Computed values

PBE+D3 predicts that the (10-10) surface plane of InN (indium nitride) (6.1 Å thick) has a surface energy per unit area of 1.34 J m-2.
r2SCAN predicts that the (001) surface of AgAl5 in P2/m (6.9 Å film) has a surface energy per unit area of 0.89 J m-2.
PBEsol predicts that the (11-20) surface plane of CuGaOS in P3m1 (5.2 Å thick) has a surface energy per unit area of 0.24 J m-2.
LDA gives the (110) surface of YAl2N3 in Cmc21 (15.0 Å film) (remark: doubtful: it includes the strain energy of another functional's geometry) a surface energy per unit area of 1.90 J m-2.
BLYP predicts that the (010) surface plane of CN2NbTa2 in Amm2 (13.7 Å thick) (remark: doubtful: it includes the strain energy of another functional's geometry) has a surface energy per unit area of 2.84 J m-2.
LDA gives the (11-20) surface plane of N-phase sodium niobate (11.0 Å thick) (remark: doubtful: it includes the strain energy of another functional's geometry) a surface energy per unit area of 1.21 J m-2.
PBE gives the (001) surface of MgGeO3 in C2/m (11.5 Å film) a surface energy per unit area of 1.21 J m-2.
SevenNet-l3i5 (machine-learned potential) gives the (100) surface plane of N2NbTa in Imm2 (4.4 Å thick) a surface energy per unit area of 2.81 J m-2.